First-principles data

With r2SCAN, we obtain for Fe7Co2 (P-3m1) a site magnetic moment (max.) of 2.89 μ_B, a Js of 2.49 T, a magnitude of the spin polarisation of the Fermi-level density of states of 23 % and an E(lowest non-FM order) − E(FM) of 150 meV per magnetic atom. Calculations on a (010)-oriented surface of ordered Ga0.75Al0.25N (Pm) with r2SCAN yield a surface energy per unit area of 2.15 J/m^2. With r²SCAN+DMFT at 600 K with a fixed double counting, we obtain for ZrTi3N (Pm-3m) (double counting: fixed, bands: r2scan, kelvin: 600) a spectral weight on magnetic ions normalised to the total at the poorer edge of the DMFT energy gap, assigned 0 if there is no gap or a broad band sets it of 0.00 %. Calculations on Cu3Au-type MnNi3 with r2SCAN yield a G-modulus of 100 GPa and a Young's modulus of elasticity of 254 GPa. Calculations on CaBi2O6 (P-31m) with r2SCAN yield a ρ_calc of 6.93 g/cm^3 and an E_coh per atom of 4.08 eV atom⁻¹. With HSE06, we obtain for Sb2(SeO3)2(SeO4) (C2/c) a computed smallest direct gap of 5.07 eV, a ρ_calc of 4.08 g/cm^3 and a ΔE vs. competing phases of 45 meV atom⁻¹. Calculations on 2H-molybdenum ditelluride (P63/mmc) (light: 520, lifetime: 1, gap: G0W0, bands: semilocal) with G0W0@r²SCAN, with r²SCAN's spin-orbit correction yield a computed band-gap energy (Eg) in the PV cell of 1.05 eV. In the lab, MoTe2 (P63/mmc) shows a band gap of 1.0 eV (2H, bulk, indirect). Calculations on Fe6Ga2B (P-3m1) with r2SCAN yield an atomic volume of 11.7 Å³ per atom.